Calculated properties

| Crystal | System | Functional | Remark | Total electron-impact ionization cross section at 50 eV [Å²] | Total electron-impact ionization cross section at 70 eV [Å²] | Total electron-impact ionization cross section at 100 eV [Å²] | Total electron-impact ionization cross section at 200 eV [Å²] | Total electron-impact ionization cross section at 500 eV [Å²] | Total electron-impact ionization cross section at 1000 eV [Å²] |
|---|---|---|---|---|---|---|---|---|---|
| gaseous BCl2(AsH3) | name: (arsine)dichloroboron | binary-encounter-Bethe (BEB) theory on G0W0 levels//ωB97X-D3(BJ) | not checked against measurements | 14.6 | 14.8 | 13.9 | 10.4 | 5.81 | 3.45 |